compound; system; method; remark; result
a-HfO2/a-In3GaZn2O8 interface with a nearby oxygen vacancy; 6.4 Å into the amorphous In3GaZn2O8 from interface 1; HSE06; "one site in one model; a metastable level; the glass itself may hold the carrier; this method missed its lab check"; trap energy ET − EV for the +1/0 transition, with respect to the a-In3GaZn2O8 valence band 1.93 eV
an O vacancy with added H near the interface of amorphous Al2O3 on amorphous In3GaZn2O8; 2.6 Å into the amorphous In3GaZn2O8 from interface 1; r2SCAN; "one site in one model; a metastable level in HSE06; the glass itself may hold the carrier; the passivant doesn't stay bonded at the defect; the same calculation in HSE06 missed its lab check"; trap energy ET − EV for the +2/+1 transition, with respect to the a-In3GaZn2O8 valence band 0.56 eV